When B20 osmium monosilicide (+2% (111) biaxial strain) is calculated with B3LYP, the theoretical Eg (direct) is 1.569 eV. Experiment gives unstrained OsSi (cubic FeSi type, P213) a band gap of 0.34 eV (300 K).